TiMo<sub>3</sub> (P2<sub>1</sub>/m, no. 11) by r2SCAN meta-GGA → Bader volume averaged over Ti sites 10.1 Å³, Bader volume averaged over Mo sites 17.5 Å³
AgCu2GeSe4 (I-42m) by r2SCAN meta-GGA → Bader volume averaged over Ag sites 22.3 Å³, Bader volume averaged over Cu sites 15.0 Å³, Bader volume averaged over Ge sites 16.5 Å³, Bader volume averaged over Se sites 27.8 Å³
SrTiSi2O7 (C2) by r2SCAN meta-GGA → Bader volume averaged over Sr sites 15.7 Å³, Bader volume averaged over Ti sites 7.1 Å³, Bader volume averaged over Si sites 2.8 Å³, Bader volume averaged over O sites 14.6 Å³
MgNi2IrO6 (R3) by r²SCAN+U → Bader volume averaged over Mg sites 4.6 Å³, Bader volume averaged over Ni sites 8.6 Å³, Bader volume averaged over Ir sites 10.7 Å³, Bader volume averaged over O sites 11.6 Å³
Zr<sub>3</sub>Ni<sub>2</sub>PdAl<sub>3</sub> (P-62m, no. 189) by r2SCAN meta-GGA → Bader volume averaged over Zr sites 14.6 Å³, Bader volume averaged over Ni sites 21.3 Å³, Bader volume averaged over Pd sites 28.0 Å³, Bader volume averaged over Al sites 11.4 Å³
Nb<sub>4</sub>AlC<sub>2</sub> (Cmcm, no. 63) by r2SCAN meta-GGA → Bader volume averaged over Nb sites 14.8 Å³, Bader volume averaged over Al sites 15.5 Å³, Bader volume averaged over C sites 11.8 Å³
chalcopyrite ZnGeP2 (I-42d) by r2SCAN meta-GGA → Bader volume averaged over Zn sites 14.4 Å³, Bader volume averaged over Ge sites 16.6 Å³, Bader volume averaged over P sites 24.3 Å³
LiCaPaS4 (Imma) by r²SCAN+rVV10 → Bader volume averaged over Li sites 4.3 Å³, Bader volume averaged over Ca sites 13.1 Å³, Bader volume averaged over Pa sites 18.8 Å³, Bader volume averaged over S sites 34.9 Å³
La<sub>2</sub>Pd<sub>4</sub>GaAs<sub>3</sub> (P-4m2, no. 115) by r2SCAN meta-GGA → Bader volume averaged over La sites 21.6 Å³, Bader volume averaged over Pd sites 19.2 Å³, Bader volume averaged over Ga sites 15.7 Å³, Bader volume averaged over As sites 19.7 Å³
KYGeS4 (P21) by r²SCAN+rVV10 → Bader volume averaged over K sites 21.6 Å³, Bader volume averaged over Y sites 14.7 Å³, Bader volume averaged over Ge sites 12.0 Å³, Bader volume averaged over S sites 31.4 Å³
CsYbP<sub>2</sub>O<sub>7</sub> (P2<sub>1</sub>/c, no. 14) by r2SCAN meta-GGA → Bader volume averaged over Cs sites 36.6 Å³, Bader volume averaged over Yb sites 12.3 Å³, Bader volume averaged over P sites 2.8 Å³, Bader volume averaged over O sites 17.2 Å³
Ni<sub>6</sub>CuZn (P-6m2, no. 187) by r2SCAN meta-GGA → Bader volume averaged over Ni sites 11.0 Å³, Bader volume averaged over Cu sites 10.7 Å³, Bader volume averaged over Zn sites 10.4 Å³
Sr<sub>4</sub>NiRh<sub>2</sub>C<sub>5</sub> (C2/m, no. 12) by r2SCAN meta-GGA → Bader volume averaged over Sr sites 19.2 Å³, Bader volume averaged over Ni sites 18.6 Å³, Bader volume averaged over Rh sites 25.7 Å³, Bader volume averaged over C sites 15.3 Å³
Mg<sub>6</sub>PdIn<sub>5</sub> (Cmmm, no. 65) by r2SCAN meta-GGA → Bader volume averaged over Mg sites 7.4 Å³, Bader volume averaged over Pd sites 32.6 Å³, Bader volume averaged over In sites 35.6 Å³
Ti<sub>5</sub>Ir<sub>6</sub>In (Cmmm, no. 65) by r2SCAN meta-GGA → Bader volume averaged over Ti sites 8.9 Å³, Bader volume averaged over Ir sites 20.6 Å³, Bader volume averaged over In sites 14.0 Å³
YRh<sub>5</sub>P<sub>2</sub> (Immm, no. 71) by r2SCAN meta-GGA → Bader volume averaged over Y sites 14.6 Å³, Bader volume averaged over Rh sites 16.1 Å³, Bader volume averaged over P sites 13.0 Å³
AgSe<sub>4</sub> (P2<sub>1</sub>/c, no. 14) by r²SCAN+rVV10 → Bader volume averaged over Ag sites 19.9 Å³, Bader volume averaged over Se sites 25.9 Å³
ScNb4C4 (I4/m) by r2SCAN meta-GGA → Bader volume averaged over Sc sites 10.4 Å³, Bader volume averaged over Nb sites 13.5 Å³, Bader volume averaged over C sites 12.5 Å³
LaCu2ZnAl (I-4m2) by r2SCAN meta-GGA → Bader volume averaged over La sites 22.2 Å³, Bader volume averaged over Cu sites 20.1 Å³, Bader volume averaged over Zn sites 16.8 Å³, Bader volume averaged over Al sites 12.8 Å³
CaPt<sub>2</sub>Si<sub>4</sub> (Pnma, no. 62) by r2SCAN meta-GGA → Bader volume averaged over Ca sites 11.9 Å³, Bader volume averaged over Pt sites 22.8 Å³, Bader volume averaged over Si sites 13.8 Å³
La<sub>5</sub>Ir<sub>2</sub>Pt (Cmcm, no. 63) by r2SCAN meta-GGA → Bader volume averaged over La sites 31.6 Å³, Bader volume averaged over Ir sites 38.3 Å³, Bader volume averaged over Pt sites 40.7 Å³
AgC<sub>5</sub>O<sub>3</sub>NH<sub>4</sub>S (C2, no. 5) by r²SCAN+rVV10 → Bader volume averaged over Ag sites 20.9 Å³, Bader volume averaged over C sites 9.8 Å³, Bader volume averaged over O sites 16.1 Å³, Bader volume averaged over N sites 12.2 Å³, Bader volume averaged over H sites 5.2 Å³, Bader volume averaged over S sites 5.0 Å³
CaNi4Ge (Cmmm) by r2SCAN meta-GGA → Bader volume averaged over Ca sites 12.2 Å³, Bader volume averaged over Ni sites 13.6 Å³, Bader volume averaged over Ge sites 16.1 Å³
Hf<sub>2</sub>Pt<sub>2</sub>In (P4/mbm, no. 127) by r2SCAN meta-GGA → Bader volume averaged over Hf sites 13.3 Å³, Bader volume averaged over Pt sites 23.7 Å³, Bader volume averaged over In sites 21.5 Å³